DFT results

* GaSc3N in Pm-3m: HSE near-Fermi-level density of states (DOS, window half-width ≈ 0.4 eV) 0.365 states/eV per atom
* Y5S6(010) slab in C2/m, d_slab = 5.8 Å: HSE theoretical electronic band gap 0.00 eV